Within r2SCAN, Y$_{11}$Al$_{20}$WO$_{48}$ [F222, orthorhombic] is found to have an E$_{form}$ of -3.47 eV/atom. The (001) surface of Sc4TaRu5 [P4/mmm] was studied in r2SCAN, where its specific surface energy equals 2.18 J/m2. a (001)-oriented Y$_{5}$Se$_{3}$ surface [Pnma, orthorhombic] was studied in r2SCAN, where its specific surface energy equals 0.72 J/m2. Within r2SCAN, MnFe$_{14}$Si [Pm-3m, cubic] is found to have a net magnetization of 2.49 Bohr magnetons per atom. CsCl-type ScCd (NM calculation) was studied in r2SCAN, where its E$_{form}$ equals -0.33 eV/atom. Zr$_{2}$V$_{2}$FeCo [Amm2, orthorhombic] was studied in r2SCAN, where its elongation of the Wulff shape equals 1.02, its flatness of the Wulff construction equals 1.05, its mean surface energy of the equilibrium morphology equals 2.203 J/m2, its energy of formation of a 5 nm nanocrystal equals 0.158 eV/atom and its sphericity of the Wulff shape equals 0.96. Within r2SCAN, Hf$_{2}$Ta$_{2}$C$_{3}$ [C2/m, monoclinic] is found to have an E$_{form}$ of -0.89 eV/atom. $\mathrm{Co_{i}}$ in ordered NiGe$_{0.5}$Si$_{0.5}$ [P2$_{1}$/m, monoclinic] was studied in r2SCAN (remark: with one Ni atom pushed out of its site, with the framework broken), where its binding energy for single-Co insertion equals -0.77 eV. Within r2SCAN, Sc$_{4}$CoAs [Pnma, orthorhombic] is found to have an elongation of the Wulff shape of 1.04, a flatness of the Wulff construction of 1.026, a percentage of total facet area from the dominant form in the equilibrium morphology of 23 %, a mean surface energy of the equilibrium morphology of 1.26 J/m2, an energy of formation of a 5 nm nanocrystal of -0.430 eV/atom and a sphericity of the Wulff shape of 0.96. Zn$_{2}$SnS$_{4}$ [I-4, tetragonal] was studied in r²SCAN+rVV10, where its net magnetization equals 0.00 Bohr magnetons per atom. $\mathrm{Li_{Mg}}$ in ordered MgTe$_{0.8}$Se$_{0.2}$ [P3m1, trigonal] was studied in derived from HSE06, and from the study of a defect (r²SCAN+rVV10, against HSE06's band edges, with one trapped carrier's self-interaction removed), where its energy distance of the dopant acceptor level from the valence or conduction band edge, whichever is closer equals 0.58 eV. UVC$_{2}$ [Pnma, orthorhombic] was studied in r²SCAN+rVV10, where its volume equals 11.8 Å³ per atom. $\mathrm{Mo_{Ta}}$ in Ta$_{2}$W$_{2}$O$_{11}$ [R-3m, rhombohedral] was studied in the study of a defect (r²SCAN+rVV10, against HSE06's band edges), where its formation energy of the defect with the Fermi level at mid-gap, under growth conditions that favour it equals -0.42 eV and its formation energy of the defect on its preferred site (Fermi level at midgap, most favourable chemical potentials) equals -0.42 eV. Within r²SCAN+rVV10, a (100)-oriented CsAuSnS$_{3}$ surface [P4/mcc, tetragonal] is found to have a specific surface energy of 0.23 J/m2. Sr3La4O9 [Cc] was studied in a search for surface states (r²SCAN) (remark: a learned potential puts a cut that couldn't be used 0.19 J/m² lower), where its semilocal-DFT surface bandgap equals 2.33 eV. LaSbTe [P4/nmm, tetragonal] was studied in r²SCAN+rVV10, where its theoretical density equals 6.91 g cm⁻³, its energy above the lowest-energy combination of other phases equals 6 meV per atom, its E$_{coh}$ equals 4.64 eV/atom and its density of states at the Fermi energy equals 0.22 per eV per atom.